Calculated properties

- rhombohedral aluminium trifluoride, Si on the Al site, 1/8 substitution: MACE-MPA-0 (machine-learned potential) (remark: doubtful) substitution energy E$_{sub}$ 4.61 eV
- In$_4$GaSb$_5$ in Cm, Pb on the In site (site 3 of 4), 1/12 substitution: RPBE (remark: doubtful) density of states within about 0.4 eV of the Fermi energy 0.110 states/eV per atom